{"compound": "the reaction Ir(MeCp)(cod)* + O* → Ir(MeCp)* + cyclo[CH(O)CH2CH2CHCHCH2CH2CH]* on Ir(111) precovered with 7.4 O per nm²", "system": "1.61 nm² cell, cod: 1,5-cyclooctadiene", "method": "harmonic transition-state theory on optB88-vdW//rev-vdW-DF2", "remark": "the same calculation in rev-vdW-DF2 missed its lab check on clean surfaces' barriers; includes a transfer of charge that depends on the cell, and is probably overstated; DFT didn't follow the whole path; may be too fast, as any rise to the separated fragments isn't counted", "log10 k_fwd (s⁻¹ per site, unit coverages) at 200 °C": -11.3, "log10 k_fwd (s⁻¹ per site, unit coverages) at 300 °C": -6.9, "log10 k_fwd (s⁻¹ per site, unit coverages) at 400 °C": -3.8}
{"compound": "dissociation of adsorbed CH3CH2I into adsorbed CH3CHI and H on O-precovered Ru(0001) (9.8 O atoms per nm²)", "system": "supercell area of 1.02 nm²", "method": "harmonic transition-state theory on optB88-vdW//rev-vdW-DF2", "remark": "the same calculation in rev-vdW-DF2 missed its lab check on clean surfaces' barriers; the layer rearranges into a higher form than its reference, and a lower one may exist", "log₁₀ of the forward rate constant kf (s⁻¹) at 200 °C": -2.1, "log₁₀ of the forward rate constant kf (s⁻¹) at 300 °C": 0.4, "log₁₀ of the forward rate constant kf (s⁻¹) at 400 °C": 2.1, "log10 of the site-normalized backward rate constant in s⁻¹ at unit coverages, 300 °C": 6.6}
{"compound": "the reaction MoO2I2* → MoO2I* + I* on Mo(110) precovered with 14.3 Zn per nm²", "system": "1.12 nm² cell", "method": "harmonic transition-state theory on optB88-vdW//rev-vdW-DF2", "remark": "the same calculation in rev-vdW-DF2 missed its lab check on clean surfaces' barriers; an adsorbed state may be short-lived; it may split as it lands; may be too fast, as any rise to the separated fragments isn't counted", "log₁₀ of the forward rate constant kf (s⁻¹) at 200 °C": 12.1, "log₁₀ of the forward rate constant kf (s⁻¹) at 300 °C": 12.1, "log₁₀ of the forward rate constant kf (s⁻¹) at 400 °C": 12.2}
{"compound": "cod(ads) → cyclo[CCH2CH2CHCHCH2CH2CH](ads) + H(ads) on Rh(100)", "system": "cod: 1,5-cyclooctadiene", "method": "harmonic transition-state theory on optB88-vdW//rev-vdW-DF2", "remark": "the same calculation in rev-vdW-DF2 missed its lab check on barriers", "log₁₀ of the forward rate constant kf (s⁻¹) at 200 °C": 8.7, "log₁₀ of the forward rate constant kf (s⁻¹) at 300 °C": 9.4, "log₁₀ of the forward rate constant kf (s⁻¹) at 400 °C": 9.9, "log10 of the site-normalized backward rate constant in s⁻¹ at unit coverages, 300 °C": 6.3, "log10 of the reaction probability per gas-surface collision at 300 °C": 0.0}
{"compound": "elementary step CCHCHC(O)CCHCHC* + * → CCHCHCCCHCHC* + O* on Pt(111)", "method": "harmonic transition-state theory on rev-vdW-DF2", "remark": "this method missed its lab check on barriers", "log₁₀ of the forward rate constant kf (s⁻¹) at 200 °C": -1.5, "log₁₀ of the forward rate constant kf (s⁻¹) at 300 °C": 1.1, "log₁₀ of the forward rate constant kf (s⁻¹) at 400 °C": 2.9, "log10 of the site-normalized backward rate constant in s⁻¹ at unit coverages, 300 °C": 4.1}
{"compound": "reaction Ni(Me-amd)2* + H* → Ni(Me-amd)* + HMe-amd* on Ni(111)", "system": "HMe-amd: N,N'-dimethylacetamidine, Me-amd: N,N'-dimethylacetamidinate", "method": "harmonic transition-state theory on r2SCAN+rVV10//rev-vdW-DF2", "remark": "the same calculation in rev-vdW-DF2 missed its lab check on barriers; its magnetic state may differ from rev-vdW-DF2's; the saddle is only one stage's, and another may be higher; DFT didn't follow the whole path", "log10 k_fwd (s⁻¹ per site, unit coverages) at 200 °C": -1.0, "log10 k_fwd (s⁻¹ per site, unit coverages) at 300 °C": 2.0, "log10 k_fwd (s⁻¹ per site, unit coverages) at 400 °C": 4.0, "log10 of the site-normalized backward rate constant in s⁻¹ at unit coverages, 300 °C": 5.6}
{"compound": "decomposition of SiH3Cl* to SiH2Cl* + H* over silicon-terminated tetragonal MoSi2(112) with preadsorbed fluorine (16.9 atoms/nm²)", "system": "supercell area of 1.24 nm²", "method": "harmonic transition-state theory on RPBE//rev-vdW-DF2", "remark": "the surface itself rearranges; the layer has a lower arrangement that the search missed; the layer rearranges into a higher form than its reference, and a lower one may exist; may include a further rebuilding of the surface; the reactant is unbound in this method, so this means little", "log₁₀ of the forward rate constant kf (s⁻¹) at 200 °C": -15.3, "log₁₀ of the forward rate constant kf (s⁻¹) at 300 °C": -10.7, "log₁₀ of the forward rate constant kf (s⁻¹) at 400 °C": -7.4}
{"compound": "reaction Cu(P(CH3)3)(Cp)* → Cu(P(CH3)3)* + (Cp)* on Al-terminated θ-CuAl2(001) precovered with 6.6 CH3 per nm²", "system": "supercell area of 1.83 nm²", "method": "harmonic transition-state theory on rev-vdW-DF2", "remark": "this method missed its lab check on clean surfaces' barriers; the surface itself rearranges; the saddle has no imaginary mode on a rigid slab; the layer rearranges into a higher form than its reference, and a lower one may exist; may be too fast, as any rise to the separated fragments isn't counted", "log₁₀ of the forward rate constant kf (s⁻¹) at 200 °C": 5.3, "log₁₀ of the forward rate constant kf (s⁻¹) at 300 °C": 6.2, "log₁₀ of the forward rate constant kf (s⁻¹) at 400 °C": 6.8}
{"compound": "reaction AlH2(dmap)* → AlH(dmap)* + H* on Al/Cu-terminated η2-CuAl(001) (axes b < c < a)", "system": "dmap: 1-dimethylamino-2-propoxide", "method": "harmonic transition-state theory on rev-vdW-DF2", "remark": "this method missed its lab check on barriers", "log₁₀ of the forward rate constant kf (s⁻¹) at 200 °C": 5.8, "log₁₀ of the forward rate constant kf (s⁻¹) at 300 °C": 7.2, "log₁₀ of the forward rate constant kf (s⁻¹) at 400 °C": 8.1, "log10 of the site-normalized backward rate constant in s⁻¹ at unit coverages, 300 °C": 8.7, "log10 of the reaction probability per gas-surface collision at 300 °C": 0.0}
{"compound": "dissociation of adsorbed Ti(CH3)Cl3 into adsorbed TiCl3 and CH3 on the Si-terminated (111) surface of C54 TiSi2 carrying 8.8 Si adatoms per nm²", "system": "supercell area of 1.36 nm²", "method": "harmonic transition-state theory on r2SCAN+rVV10//rev-vdW-DF2", "remark": "the same calculation in rev-vdW-DF2 missed its lab check on clean surfaces' barriers; may be too fast, as any rise to the separated fragments isn't counted", "log₁₀ of the forward rate constant kf (s⁻¹) at 200 °C": 9.3, "log₁₀ of the forward rate constant kf (s⁻¹) at 300 °C": 9.7, "log₁₀ of the forward rate constant kf (s⁻¹) at 400 °C": 10.1, "log10 of the reaction probability per gas-surface collision at 300 °C": -3.0}
{"compound": "AlH(CH3)2(ads) → Al(CH3)2(ads) + H(ads) on acac-precovered (2.5 nm⁻²) Al/Sc-terminated Al3Sc(111)", "system": "2.03 nm² cell, acac: acetylacetonate", "method": "harmonic transition-state theory on r2SCAN+rVV10//rev-vdW-DF2", "remark": "the same calculation in rev-vdW-DF2 missed its lab check on clean surfaces' barriers; the layer rearranges into a higher form than its reference, and a lower one may exist", "log₁₀ of the forward rate constant kf (s⁻¹) at 200 °C": 10.8, "log₁₀ of the forward rate constant kf (s⁻¹) at 300 °C": 11.1, "log₁₀ of the forward rate constant kf (s⁻¹) at 400 °C": 11.4, "log10 of the site-normalized backward rate constant in s⁻¹ at unit coverages, 300 °C": 4.8, "log10 of the reactive sticking coefficient at 300 °C, neglecting site blocking by the layer": 0.0}
{"compound": "transfer of the acetylacetonate ligand from adsorbed Al(CH3CH(CH2)CH3)2(acac) to the Al/Ru-terminated RuAl(110) surface to leave adsorbed Al(CH3CH(CH2)CH3)2", "system": "acac: acetylacetonate", "method": "harmonic transition-state theory on r2SCAN+rVV10//rev-vdW-DF2", "remark": "the same calculation in rev-vdW-DF2 missed its lab check on barriers; the barrier may be too low, as DFT didn't follow the whole path; DFT didn't follow the whole path; the slab's lower magnetic state isn't used", "log₁₀ of the forward rate constant kf (s⁻¹) at 200 °C": 1.0, "log₁₀ of the forward rate constant kf (s⁻¹) at 300 °C": 3.3, "log₁₀ of the forward rate constant kf (s⁻¹) at 400 °C": 5.0, "log10 of the site-normalized backward rate constant in s⁻¹ at unit coverages, 300 °C": 5.5, "log10 of the reaction probability per gas-surface collision at 300 °C": 0.0}
{"compound": "the reaction SiH3SiH2SiH2* → SiH3SiH2* + SiH2* on Ni/Si-terminated NiSi(010) (axes b < a < c)", "method": "harmonic transition-state theory on rev-vdW-DF2", "remark": "this method missed its lab check on barriers; an adsorbate has partly split; the barrier may be far too high, as the path may not begin at the reactant's lowest pose", "log₁₀ of the forward rate constant kf (s⁻¹) at 200 °C": 6.0, "log₁₀ of the forward rate constant kf (s⁻¹) at 300 °C": 7.3, "log₁₀ of the forward rate constant kf (s⁻¹) at 400 °C": 8.1}
{"compound": "the reaction HfHCpCl* → HfCpCl* + H* on Hf/N-terminated HfN(100)", "method": "harmonic transition-state theory on optB88-vdW//rev-vdW-DF2", "remark": "the same calculation in rev-vdW-DF2 missed its lab check on barriers", "log₁₀ of the forward rate constant kf (s⁻¹) at 200 °C": 3.3, "log₁₀ of the forward rate constant kf (s⁻¹) at 300 °C": 5.1, "log₁₀ of the forward rate constant kf (s⁻¹) at 400 °C": 6.3, "log10 of the site-normalized backward rate constant in s⁻¹ at unit coverages, 300 °C": 9.5}
{"compound": "reaction CHNH2* → CNH2* + H* on Al-terminated D023-ZrAl3(110)", "method": "harmonic transition-state theory on RPBE//rev-vdW-DF2", "log₁₀ of the forward rate constant kf (s⁻¹) at 200 °C": 4.4, "log₁₀ of the forward rate constant kf (s⁻¹) at 300 °C": 5.9, "log₁₀ of the forward rate constant kf (s⁻¹) at 400 °C": 7.0, "log10 of the site-normalized backward rate constant in s⁻¹ at unit coverages, 300 °C": 4.7}
{"compound": "reaction Ni(CH2CHCH2)(Cp)* → Ni(CH2CHCH)(Cp)* + H* on Al/Ni-terminated NiAl(110) precovered with 4.3 C2H5 per nm²", "system": "supercell area of 0.94 nm²", "method": "harmonic transition-state theory on r2SCAN+rVV10//rev-vdW-DF2", "remark": "the same calculation in rev-vdW-DF2 missed its lab check on clean surfaces' barriers; the layer rearranges into a higher form than its reference, and a lower one may exist; may be too fast, as any rise to the separated fragments isn't counted", "log₁₀ of the forward rate constant kf (s⁻¹) at 200 °C": 0.7, "log₁₀ of the forward rate constant kf (s⁻¹) at 300 °C": 2.7, "log₁₀ of the forward rate constant kf (s⁻¹) at 400 °C": 4.1, "log10 of the reactive sticking coefficient at 300 °C, neglecting site blocking by the layer": -8.7}
{"compound": "elementary step acac* → CH3C(O)CC(CH3)O* + H* on CoSi2(110) terminated by both Co and Si", "system": "acac: acetylacetonate", "method": "harmonic transition-state theory on r2SCAN+rVV10//rev-vdW-DF2", "remark": "the same calculation in rev-vdW-DF2 missed its lab check on barriers", "log₁₀ of the forward rate constant kf (s⁻¹) at 200 °C": 7.5, "log₁₀ of the forward rate constant kf (s⁻¹) at 300 °C": 8.6, "log₁₀ of the forward rate constant kf (s⁻¹) at 400 °C": 9.4}